Calculated properties

Within r²SCAN, Ba3 Mg1 O4 (Pm-3m) is found to have a heat of formation of -2.42 eV per atom.

Within LDA, Hf5 In3 Mg3 Zr1 (P-1) (remark: doubtful: it includes the strain energy of another functional's geometry) is found to have a heat of formation of -0.10 eV per atom.

Within r²SCAN, Ga1 Rh1 S1 (Pmn2_1) is found to have a heat of formation of -0.59 eV per atom.

Ag1 Al5 (P2/m) was studied in HSE06 (remark: doubtful: it includes the strain energy of another functional's geometry), where its heat of formation equals 0.01 eV per atom.

Bi1 In1 O8 V2 (I-4m2) was studied in r²SCAN, where its heat of formation equals -2.14 eV per atom.

VFe3 (I4/mmm) was studied in r²SCAN (remark: doubtful), where its heat of formation equals -0.02 eV per atom.

Al1 Rb1 Si1 (P6_3/mmc) was studied in vdW-DF3-opt2, where its heat of formation equals -0.05 eV per atom.

As2 Fe1 O1 (Pmc2_1) was studied in SOGGA (remark: doubtful: it includes the strain energy of another functional's geometry), where its heat of formation equals -0.20 eV per atom.

Within LDA, Ga1 Ru3 (Fm-3m) is found to have a heat of formation of 0.15 eV per atom.

Within SOGGA, Au1 In1 Te2 (I-42d) is found to have a heat of formation of -0.13 eV per atom.

Within PET-OMat-S (machine-learned potential), Mo1 N1 V1 (P31m) is found to have a heat of formation of -0.69 eV per atom.

NaAgPbSnCl6 (R3) was studied in r2SCAN+SOC, where its heat of formation equals -1.25 eV per atom.

Ni1 P1 Y2 (Amm2) was studied in r²SCAN, where its heat of formation equals -1.07 eV per atom.

Within mBEEF, In4Al2PAs5 (P3m1) is found to have a heat of formation of -0.42 eV per atom.

Ga1 Pt2 Sb1 Zr2 (I-42d) was studied in LDA (remark: doubtful: it includes the strain energy of another functional's geometry), where its heat of formation equals -1.02 eV per atom.

Within optPBE-vdW, Ba3 O6 Rh1 (C2/m) (remark: not the ground state) is found to have a heat of formation of -2.16 eV per atom.